First-principles data

Calculations on CsMg₂P₃O₁₀ (Pbcn) with r²SCAN yield an unsigned quadrupole coupling constant (QCC) of Mg of 5.23 MHz and a frequency of the uppermost Mg NQR line of 1.55 MHz.
With r²SCAN, we obtain for Ta₂Ni₉Au (P4/mmm) a theoretical Eg of 0.00 eV.
With r²SCAN, we obtain for TiNbVIr (F4̄3m) an Im ε_inter at ħω = 3 eV of 17 and an Im ε_inter at ħω = 5 eV of 15.
With r²SCAN, we obtain for ordered YMg₀.₅Zn₁.₅Ga₂ (P4̄m2) a (ρλ)_max (worst transport axis) of 33.4 ×10⁻¹⁶ Ω m².
Calculations on NbNiRu2 (P4/mmm) with r²SCAN yield a real dielectric function ε1(633 nm) of 0.97 and an ε2 at 633 nm of 47.
Calculations on Sr₂IrAuAl₄ (Amm2) with r²SCAN yield an iridium 5d occupation number per atom of 8.4, a centre of gravity of the occupied Ir 5d states with respect to the Fermi energy of -2.88 eV, a gold 5d occupation number per atom of 9.6, a centre of gravity of the occupied Au 5d states with respect to the Fermi energy of -5.78 eV, an aluminum 3p occupation number per atom of 2.5 and a centre of gravity of the occupied Al 3p states with respect to the Fermi energy of -2.86 eV.
Calculations on NiSi₂ (Fm3̄m) with r²SCAN yield a single-crystal elastic constant C11 of 203 GPa, a single-crystal elastic constant C12 of 143 GPa and a single-crystal elastic constant C44 of 90.4 GPa.
Calculations on KHf2(AsO4)3 (R-3c) with r²SCAN yield an incompressibility of 106 GPa.